The reaction Ru(acac)2(CO)2 → C12H13O6Ru* + H* (by C-H scission; Ru(acac)2(CO)2 = bis(acetylacetonato)dicarbonylruthenium) on bare (0001) face of ruthenium (1.57 nm² supercell) was studied in r2SCAN+rVV10, where its Bader partial charge on the reacting Ru atom in the transition-state structure equals 0.05 e, its Bader partial charge on the reacting C atom in the transition-state structure equals -0.10 e and its Bader partial charge on the reacting H atom in the transition-state structure equals -0.02 e.
The reaction Ru(dmpd)* + H2 → RuH* + Hdmpd on amorphous SiO2 with 4.1 OH per nm², carrying the product of O-H* + Ru(dmpd)2 → O-Ru(dmpd)* + Hdmpd (1.45 nm² supercell) was studied in r2SCAN+rVV10 (remark: one patch of a glass that a learned potential made; the precursor's own reaction is doubtful; the slab has a lower form), where its Bader partial charge on the reacting Ru atom in the transition-state structure equals 0.86 e.